{"formula": "LiSn2Te3", "sg": "R-3m", "case": "(0001) surface", "xc": "r²SCAN+rVV10", "vacuum work function [eV]": 5.2}
{"formula": "Mg2NdP2", "sg": "P-3m1", "xc": "r2SCAN", "{0001} Wulff area fraction [%]": 9}